{"compound": "In2AlN3", "space_group": "Imm2, No. 44", "method": "SevenNet-l3i5+D3(BJ) (machine-learned potential)", "lowest optical phonon at the zone centre (negative if imaginary) [cm⁻¹]": 106.2}
{"compound": "wurtzite SiC", "system": "under uniaxial strain of -1.5% in the [0001] direction", "method": "WC", "lowest optical phonon at the zone centre (negative if imaginary) [cm⁻¹]": 253.1}